Simulation summary

With rev-vdW-DF2, we obtain for the reaction MoO2I2(g) + 2 H2(g) → Mo(s) + I2(g) + 2 H2O(g) (remark: this method missed its lab check, putting depositions too far uphill) an electronic reaction energy of 0.59 eV, a reaction free energy with each gas at 1 bar (200 °C) of 0.87 eV, a reaction free energy with each gas at 1 bar (300 °C) of 0.86 eV and a reaction free energy with each gas at 1 bar (400 °C) of 0.85 eV.
With r2SCAN+rVV10//rev-vdW-DF2, we obtain for the reaction RuCp2(g) + 10 O2(g) → Ru(s) + 10 CO2(g) + 5 H2(g) (remark: this method missed its lab check, putting depositions too far uphill) an electronic reaction energy of -39.80 eV, a reaction free energy with each gas at 1 bar (200 °C) of -42.43 eV, a reaction free energy with each gas at 1 bar (300 °C) of -42.86 eV and a reaction free energy with each gas at 1 bar (400 °C) of -43.32 eV.
With rev-vdW-DF2, we obtain for the reaction RhF6(g) + 2 NH3(g) → Rh(s) + N2(g) + 6 HF(g) (remark: this method missed its lab check, putting depositions too far uphill) an electronic reaction energy of -5.61 eV, a reaction free energy with each gas at 1 bar (200 °C) of -8.51 eV, a reaction free energy with each gas at 1 bar (300 °C) of -9.06 eV and a reaction free energy with each gas at 1 bar (400 °C) of -9.62 eV.